Q: What does r2SCAN give for Pt<sub>2</sub>Si<sub>3</sub> [P6<sub>3</sub>/mmc]?
A: The density is 9.91 g/cm³, the cohesive energy is 5.61 eV/atom and the states at Fermi level is 0.242 per eV per atom.